Simulation summary

compound & symmetry & method & remark & energy of mixing from Ga2Se2Te and Ga2S2Te in the I41md structure [meV/atom] \\
\hline
Ga$_{4}$SSe$_{3}$Te$_{2}$ & Cm, No. 8 & HSE06 & doubtful: it includes the strain energy of another functional's geometry & 0.670 \\